DFT results

| Crystal | Space group | Functional | Result |
|---|---|---|---|
| marcasite-type FeSe2 | Pnnm | r²SCAN+rVV10 | energy of cohesion 3.78 eV/atom |
| HgCdSBr | Cmmm | HSE06 | volume per atom 29 Å³/atom |